First-principles data

| crystal | space group | theory | result |
|---|---|---|---|
| K4Y3NpS8 | R-3m | r2SCAN+rVV10 | me* 0.56 m0 |
| Na2Pa2USe6 | C2/m | r2SCAN+rVV10 | total magnetic moment per atom 0.00 μ_B/atom |